FeNi4 [C2/m] / MACE-MPA-0 (machine-learned potential) / volume per atom 11.1 Å³ per atom
AlAs4Ga3(010) [Cm, No. 8], 6.1 Å film / DFT-PBE / ionization energy 5.12 eV